Relaxed structures from a DFT study of atomic Cl adsorbed on Si-terminated PtSi(011) (axes b < a < c) precovered with 3.8 CH3 per nm²

They can include metastable forms and reference structures, such as a clean host or a free molecule. Learned potentials proposed many of the starting structures, and made any amorphous part.

A slab (C6ClH18Pt48Si48), relaxed in rev-vdW-DF2 with the first 48 atoms held:
121
Lattice="13.2958 0 0 -5.9615 11.8844 0 0 0 25" pbc="T T F"
Si 6.135 1.099 6
Si 12.101 1.52 6
Si 1.321 4.07 6
Si 7.286 4.491 6
Si -3.494 7.041 6
Si 2.472 7.462 6
Si 4.988 10.012 6
Si -2.342 10.433 6
Pt 3.877 0.831 6.859
Pt 8.06 2.352 6.859
Pt -0.938 3.802 6.859
Pt 3.245 5.323 6.859
Pt 7.544 6.773 6.859
Pt -1.569 8.294 6.859
Pt 2.729 9.744 6.859
Pt 6.912 11.265 6.859
Pt 10.164 0.376 7.21
Pt 1.167 1.826 7.21
Pt 5.35 3.347 7.21
Pt 9.648 4.797 7.21
Pt 0.535 6.318 7.21
Pt 4.834 7.768 7.21
Pt -4.279 9.289 7.21
Pt 0.019 10.739 7.21
Si 7.906 0.108 8.069
Si 10.422 2.658 8.069
Si 3.091 3.079 8.069
Si 5.607 5.629 8.069
Si -1.723 6.051 8.069
Si 0.793 8.601 8.069
Si 6.758 9.022 8.069
Si -4.021 11.572 8.069
Si 4.608 0.151 9.099
Si 7.124 2.701 9.099
Si -0.206 3.122 9.099
Si 2.31 5.672 9.099
Si 8.275 6.093 9.099
Si -2.505 8.643 9.099
Si 3.461 9.065 9.099
Si 5.977 11.615 9.099
Pt 0.567 0.984 9.958
Pt 4.866 2.433 9.958
Pt 9.049 3.955 9.958
Pt 0.051 5.405 9.958
Pt 4.234 6.926 9.958
Pt 8.533 8.376 9.958
Pt -0.58 9.897 9.958
Pt 3.719 11.347 9.958
Pt 6.939 0.473 10.268
Pt 11.181 1.958 10.272
Pt 2.126 3.441 10.267
Pt 6.37 4.926 10.263
Pt -2.691 6.414 10.264
Pt 1.547 7.903 10.257
Pt 5.796 9.384 10.268
Pt -3.26 10.869 10.269
Si 2.851 1.296 11.076
Si 8.938 1.643 11.083
Si -1.964 4.27 11.083
Si 4.129 4.612 11.076
Si 6.521 7.234 11.08
Si -0.693 7.585 11.113
Si 1.679 10.211 11.096
Si 7.794 10.559 11.077
Si -0.448 1.192 12.297
Si 5.509 1.617 12.298
Si 8.042 4.166 12.298
Si 0.694 4.577 12.288
Si 3.241 7.122 12.291
Si 9.205 7.554 12.292
Si -1.579 10.105 12.288
Si 4.359 10.538 12.297
Pt 0.897 6.883 13.019
Pt 10.5 0.961 13.069
Pt 1.538 2.381 13.059
Pt 5.696 3.928 13.059
Pt 10.028 5.36 13.061
Pt 5.206 8.33 13.055
Pt -3.938 9.862 13.062
Pt 0.389 11.312 13.102
Pt 3.56 0.394 13.15
Pt 7.817 1.88 13.164
Pt -1.256 3.372 13.167
Pt 3.01 4.828 13.153
Pt 7.234 6.35 13.172
Pt -1.798 7.829 13.214
Pt 2.409 9.3 13.156
Pt 6.673 10.789 13.154
Si 1.293 0.147 14.136
Si 3.8 2.692 14.132
Si 9.768 3.116 14.139
Si -1.007 5.678 14.13
Si 4.954 6.077 14.133
Si 7.467 8.644 14.084
Si 2.653 11.613 14.132
Si 0.138 9.052 14.151
C 0.894 0.343 15.966
C 4.135 2.46 15.981
C 9.392 3.338 15.981
C -0.633 5.479 15.967
C 4.551 6.319 15.957
C 2.993 11.315 15.962
H -0.045 0.906 16.081
H 0.166 4.738 16.113
H 3.606 6.874 16.053
Cl 7.791 8.403 16.149
H 3.87 10.661 16.077
H 4.295 1.398 16.217
H 9.057 4.369 16.168
H 8.601 2.65 16.308
H 5.035 3.02 16.272
H -0.308 6.446 16.38
H 5.354 6.896 16.44
H 2.122 10.829 16.428
H -5.181 11.24 16.436
H 9.157 0.381 16.476
H 1.702 0.892 16.471
H -1.534 5.148 16.505
H 4.446 5.35 16.465
H 3.278 2.831 16.564
H 10.301 3.144 16.57

A slab (C6ClH18Pt48Si48), relaxed in rev-vdW-DF2 with the first 48 atoms held:
121
Lattice="13.2958 0 0 -5.9615 11.8844 0 0 0 25" pbc="T T F"
Si 6.135 1.099 6
Si 12.101 1.52 6
Si 1.321 4.07 6
Si 7.286 4.491 6
Si -3.494 7.041 6
Si 2.472 7.462 6
Si 4.988 10.012 6
Si -2.342 10.433 6
Pt 3.877 0.831 6.859
Pt 8.06 2.352 6.859
Pt -0.938 3.802 6.859
Pt 3.245 5.323 6.859
Pt 7.544 6.773 6.859
Pt -1.569 8.294 6.859
Pt 2.729 9.744 6.859
Pt 6.912 11.265 6.859
Pt 10.164 0.376 7.21
Pt 1.167 1.826 7.21
Pt 5.35 3.347 7.21
Pt 9.648 4.797 7.21
Pt 0.535 6.318 7.21
Pt 4.834 7.768 7.21
Pt -4.279 9.289 7.21
Pt 0.019 10.739 7.21
Si 7.906 0.108 8.069
Si 10.422 2.658 8.069
Si 3.091 3.079 8.069
Si 5.607 5.629 8.069
Si -1.723 6.051 8.069
Si 0.793 8.601 8.069
Si 6.758 9.022 8.069
Si -4.021 11.572 8.069
Si 4.608 0.151 9.099
Si 7.124 2.701 9.099
Si -0.206 3.122 9.099
Si 2.31 5.672 9.099
Si 8.275 6.093 9.099
Si -2.505 8.643 9.099
Si 3.461 9.065 9.099
Si 5.977 11.615 9.099
Pt 0.567 0.984 9.958
Pt 4.866 2.433 9.958
Pt 9.049 3.955 9.958
Pt 0.051 5.405 9.958
Pt 4.234 6.926 9.958
Pt 8.533 8.376 9.958
Pt -0.58 9.897 9.958
Pt 3.719 11.347 9.958
Pt 6.939 0.472 10.264
Pt 11.18 1.958 10.27
Pt 2.126 3.443 10.269
Pt 6.367 4.928 10.269
Pt -2.689 6.411 10.267
Pt 1.556 7.899 10.266
Pt 5.79 9.387 10.267
Pt -3.268 10.874 10.256
Si 2.829 1.296 11.097
Si 8.937 1.641 11.081
Si -1.961 4.268 11.074
Si 4.124 4.613 11.081
Si 6.516 7.243 11.08
Si -0.686 7.582 11.074
Si 1.706 10.211 11.081
Si 7.789 10.555 11.117
Si -0.422 1.186 12.288
Si 5.52 1.618 12.298
Si 8.025 4.165 12.287
Si 0.702 4.586 12.296
Si 3.232 7.131 12.297
Si 9.179 7.546 12.287
Si -1.566 10.092 12.294
Si 4.381 10.53 12.302
Pt 10.516 0.949 13.046
Pt -3.911 9.852 13.018
Pt 1.545 2.394 13.105
Pt -1.241 3.367 13.145
Pt 5.687 3.926 13.061
Pt 10.018 5.345 13.07
Pt 0.883 6.894 13.059
Pt 5.212 8.332 13.067
Pt 0.404 11.301 13.062
Pt 3.567 0.385 13.155
Pt 7.835 1.873 13.176
Pt 3.009 4.847 13.166
Pt 7.225 6.343 13.16
Pt -1.801 7.797 13.154
Pt 2.42 9.308 13.158
Pt 6.685 10.795 13.222
Si 1.291 0.134 14.149
Si 3.806 2.696 14.132
Si 9.784 3.109 14.085
Si -1.006 5.664 14.136
Si 4.959 6.085 14.139
Si 7.479 8.645 14.128
Si 0.152 9.048 14.13
Si 2.665 11.6 14.136
C 4.144 2.415 15.965
C -0.661 5.401 15.969
C 4.608 6.282 15.989
C 7.87 8.421 15.959
C -0.217 9.25 15.977
C 3.055 11.358 15.963
H 5.062 1.82 16.088
Cl 9.407 3.306 16.147
H 0.262 4.814 16.089
H 8.688 7.696 16.081
H 4.004 10.808 16.061
H 4.535 7.35 16.245
H -1.247 8.941 16.204
H 3.662 5.794 16.265
H -0.098 10.303 16.271
H 3.301 1.874 16.421
H -1.494 4.854 16.434
H 8.175 9.387 16.389
H 9.122 0.453 16.452
H 4.279 3.377 16.48
H -0.537 6.37 16.473
H 6.986 8.051 16.498
H 2.259 10.786 16.46
H 5.428 5.828 16.567
H 0.48 8.632 16.564

A slab (C6ClH18Pt48Si48), relaxed in rev-vdW-DF2 with the first 48 atoms held:
121
Lattice="13.2958 0 0 -5.9615 11.8844 0 0 0 25" pbc="T T F"
Si 6.135 1.099 6
Si 12.101 1.52 6
Si 1.321 4.07 6
Si 7.286 4.491 6
Si -3.494 7.041 6
Si 2.472 7.462 6
Si 4.988 10.012 6
Si -2.342 10.433 6
Pt 3.877 0.831 6.859
Pt 8.06 2.352 6.859
Pt -0.938 3.802 6.859
Pt 3.245 5.323 6.859
Pt 7.544 6.773 6.859
Pt -1.569 8.294 6.859
Pt 2.729 9.744 6.859
Pt 6.912 11.265 6.859
Pt 10.164 0.376 7.21
Pt 1.167 1.826 7.21
Pt 5.35 3.347 7.21
Pt 9.648 4.797 7.21
Pt 0.535 6.318 7.21
Pt 4.834 7.768 7.21
Pt -4.279 9.289 7.21
Pt 0.019 10.739 7.21
Si 7.906 0.108 8.069
Si 10.422 2.658 8.069
Si 3.091 3.079 8.069
Si 5.607 5.629 8.069
Si -1.723 6.051 8.069
Si 0.793 8.601 8.069
Si 6.758 9.022 8.069
Si -4.021 11.572 8.069
Si 4.608 0.151 9.099
Si 7.124 2.701 9.099
Si -0.206 3.122 9.099
Si 2.31 5.672 9.099
Si 8.275 6.093 9.099
Si -2.505 8.643 9.099
Si 3.461 9.065 9.099
Si 5.977 11.615 9.099
Pt 0.567 0.984 9.958
Pt 4.866 2.433 9.958
Pt 9.049 3.955 9.958
Pt 0.051 5.405 9.958
Pt 4.234 6.926 9.958
Pt 8.533 8.376 9.958
Pt -0.58 9.897 9.958
Pt 3.719 11.347 9.958
Pt 6.939 0.47 10.264
Pt 11.184 1.958 10.267
Pt 2.122 3.443 10.267
Pt 6.36 4.93 10.252
Pt -2.689 6.413 10.262
Pt 1.555 7.901 10.269
Pt 5.795 9.383 10.27
Pt -3.26 10.87 10.272
Si 2.849 1.299 11.085
Si 8.941 1.641 11.076
Si -1.961 4.267 11.082
Si 4.119 4.616 11.114
Si 6.497 7.233 11.094
Si -0.688 7.585 11.079
Si 1.701 10.211 11.079
Si 7.793 10.558 11.075
Si -0.439 1.193 12.293
Si 5.508 1.608 12.287
Si 8.057 4.155 12.294
Si 0.708 4.589 12.305
Si 3.229 7.134 12.285
Si 9.194 7.553 12.283
Si -1.595 10.103 12.302
Si 4.354 10.533 12.298
Pt 5.715 3.92 13.009
Pt 10.506 0.957 13.063
Pt 1.541 2.39 13.072
Pt 10.03 5.354 13.056
Pt 0.877 6.896 13.053
Pt 5.196 8.338 13.094
Pt -3.943 9.863 13.074
Pt 0.388 11.297 13.058
Pt 3.555 0.4 13.17
Pt 7.822 1.861 13.153
Pt -1.249 3.369 13.163
Pt 3.008 4.856 13.216
Pt 7.23 6.342 13.169
Pt -1.802 7.81 13.159
Pt 2.409 9.309 13.154
Pt 6.668 10.794 13.151
Si 1.286 0.147 14.141
Si 3.809 2.709 14.126
Si 9.774 3.106 14.132
Si -1.006 5.666 14.135
Si 4.942 6.074 14.149
Si 7.46 8.648 14.083
Si 0.145 9.057 14.134
Si 2.655 11.605 14.133
C 0.854 0.327 15.966
C 4.226 2.529 15.957
C 9.397 3.321 15.975
C -0.646 5.419 15.97
C -0.23 9.253 15.981
C 3.021 11.351 15.966
H -0.056 0.937 16.07
H 5.005 1.764 16.092
H 0.252 4.793 16.086
Cl 7.77 8.372 16.14
H 3.898 10.696 16.077
H 9.251 4.387 16.204
H -1.217 8.832 16.226
H 8.481 2.779 16.253
H 4.597 3.491 16.34
H -0.233 10.319 16.251
H -5.285 11.221 16.41
H 9.198 0.43 16.45
H 1.676 0.819 16.506
H 3.336 2.237 16.531
H -1.493 4.924 16.465
H -0.466 6.388 16.456
H 2.165 10.88 16.471
H 10.236 2.934 16.575
H 0.54 8.734 16.572

A slab (C6ClH18Pt48Si48), relaxed in rev-vdW-DF2 with the first 48 atoms held:
121
Lattice="13.2958 0 0 -5.9615 11.8844 0 0 0 25" pbc="T T F"
Si 6.135 1.099 6
Si 12.101 1.52 6
Si 1.321 4.07 6
Si 7.286 4.491 6
Si -3.494 7.041 6
Si 2.472 7.462 6
Si 4.988 10.012 6
Si -2.342 10.433 6
Pt 3.877 0.831 6.859
Pt 8.06 2.352 6.859
Pt -0.938 3.802 6.859
Pt 3.245 5.323 6.859
Pt 7.544 6.773 6.859
Pt -1.569 8.294 6.859
Pt 2.729 9.744 6.859
Pt 6.912 11.265 6.859
Pt 10.164 0.376 7.21
Pt 1.167 1.826 7.21
Pt 5.35 3.347 7.21
Pt 9.648 4.797 7.21
Pt 0.535 6.318 7.21
Pt 4.834 7.768 7.21
Pt -4.279 9.289 7.21
Pt 0.019 10.739 7.21
Si 7.906 0.108 8.069
Si 10.422 2.658 8.069
Si 3.091 3.079 8.069
Si 5.607 5.629 8.069
Si -1.723 6.051 8.069
Si 0.793 8.601 8.069
Si 6.758 9.022 8.069
Si -4.021 11.572 8.069
Si 4.608 0.151 9.099
Si 7.124 2.701 9.099
Si -0.206 3.122 9.099
Si 2.31 5.672 9.099
Si 8.275 6.093 9.099
Si -2.505 8.643 9.099
Si 3.461 9.065 9.099
Si 5.977 11.615 9.099
Pt 0.567 0.984 9.958
Pt 4.866 2.433 9.958
Pt 9.049 3.955 9.958
Pt 0.051 5.405 9.958
Pt 4.234 6.926 9.958
Pt 8.533 8.376 9.958
Pt -0.58 9.897 9.958
Pt 3.719 11.347 9.958
Pt 6.936 0.472 10.27
Pt 11.179 1.958 10.267
Pt 2.124 3.446 10.268
Pt 6.361 4.928 10.262
Pt -2.686 6.409 10.257
Pt 1.553 7.902 10.269
Pt 5.79 9.39 10.268
Pt -3.262 10.872 10.264
Si 2.849 1.3 11.081
Si 8.933 1.643 11.081
Si -1.96 4.267 11.111
Si 4.12 4.615 11.078
Si 6.511 7.244 11.073
Si -0.682 7.566 11.091
Si 1.7 10.213 11.086
Si 7.79 10.558 11.082
Si -0.448 1.204 12.302
Si 5.507 1.618 12.303
Si 8.006 4.167 12.274
Si 0.69 4.605 12.284
Si 3.215 7.136 12.3
Si 9.151 7.577 12.294
Si -1.595 10.109 12.295
Si 4.355 10.539 12.294
Pt 9.986 5.366 13.027
Pt 10.507 0.963 13.054
Pt 1.535 2.393 13.052
Pt 5.674 3.929 13.053
Pt 0.881 6.906 13.1
Pt -1.826 7.806 13.148
Pt 5.194 8.335 13.064
Pt -3.944 9.877 13.06
Pt 0.388 11.303 13.073
Pt 3.553 0.4 13.161
Pt 7.824 1.88 13.175
Pt -1.241 3.388 13.213
Pt 2.997 4.849 13.155
Pt 7.204 6.345 13.152
Pt 2.411 9.318 13.168
Pt 6.667 10.789 13.161
Si 1.276 0.155 14.132
Si 3.788 2.702 14.133
Si 9.771 3.123 14.081
Si 4.939 6.092 14.135
Si 7.451 8.648 14.132
Si 0.132 9.061 14.129
Si 2.652 11.614 14.141
Si -1.019 5.671 14.151
C 0.878 0.38 15.962
C 4.138 2.465 15.98
C 4.561 6.296 15.972
C 7.805 8.396 15.975
C -0.314 9.204 15.957
C 3.08 11.389 15.962
H -0.037 0.983 16.064
Cl 9.421 3.357 16.137
H 3.625 6.862 16.092
H -1.271 9.736 16.063
H 3.985 10.769 16.051
H 4.186 1.396 16.233
H 5.102 2.926 16.241
H 8.003 7.336 16.192
H 8.689 8.979 16.27
H 9.234 0.488 16.417
H -0.414 8.199 16.393
H -5.245 11.293 16.45
H 1.702 0.903 16.47
H 4.446 5.316 16.456
H 5.375 6.844 16.468
H 0.46 9.759 16.506
H 2.259 10.899 16.504
H 3.338 2.937 16.572
H 6.941 8.729 16.57
